First-principles data

WInYO$_6$ (P4$_2$nm)
functional: r²SCAN shifted to the HSE06 gap
zero-frequency electronic refractive index: 2.12
high-frequency dielectric constant: 4.50
refractive index n (λ = 589 nm): 2.19
birefringence in the long-wavelength limit: 0.076
optical birefringence at 589 nm: 0.076
Abbe no.: 23

IrNiY$_2$ (Fm-3m)
functional: r2SCAN
electronic density of states at the Fermi level N(E$_F$): 0.53 per eV per atom

Li$_3$KO$_2$ (P2$_1$/c)
functional: HSE06
calculated E$_{gap}$: 4.79 eV

Ba3MgRhO6 (R-3c)
functional: r2SCAN
Rh local moment: 0.54 μB

BiCoLa$_4$ (C2/m)
functional: r2SCAN
La-5d N(E$_F$) per eV per La atom: 0.98
La-4f N(E$_F$) per eV per La atom: 0.11
Co-3d N(E$_F$) per eV per Co atom: 0.46
Bi-6s N(E$_F$) per eV per Bi atom: 0.023
Bi-6p N(E$_F$) per eV per Bi atom: 0.16

YPd2Cu2Ag (Imm2)
functional: r2SCAN
EFG tensor eigenvalue V$_{zz}$ for Y: -2.49 ×10²¹ V/m²
EFG asymmetry (Y): 0.92
EFG tensor eigenvalue V$_{zz}$ for Pd: -11.3 ×10²¹ V/m²
EFG asymmetry (Pd): 0.02
magnitude of C$_Q$(Pd): 181 MHz
highest ν$_{NQR}$(Pd): 54.2 MHz

Sr2PtP (P21/m)
functional: r²SCAN+rVV10
DOS at E$_F$ with SOC: 0.51 per eV per atom

Pt$_2$ZrHfLa$_2$ (Ibam)
functional: r2SCAN
plasma energy: 4.05 eV
rms electron group velocity at E$_F$: 4.63 ×10⁵ m/s
ρ·λ: 14.4 ×10⁻¹⁶ Ω m²
minimum plasma energy ħω_p: 3.85 eV
maximum plasma frequency: 4.40 eV
resistivity scaling figure of merit ρλ for the best axis: 12.5 ×10⁻¹⁶ Ω m²